crystal & space group & case & theory & remark & length of the most stretched Nb–Nb bond at 15% tensile strain [Å] & length of the most stretched Nb–Nb bond at 17.5% tensile strain [Å] & length of the most stretched Nb–Nb bond at 20% tensile strain [Å] & length of the most stretched Nb–Nb bond at 22.5% tensile strain [Å] & length of the most stretched Nb–Nb bond at 25% tensile strain [Å] & length of the most stretched Nb–Nb bond at 27.5% tensile strain [Å] \\
\hline
Nb & Im$\bar{3}$m & under uniaxial tension along [110], all other stress components relaxed & r2SCAN meta-GGA & the structure may change to another form before the highest stress; past the first instability in r2SCAN & 3.132 & 3.178 & 3.223 & 3.269 & 3.315 & 3.362 \\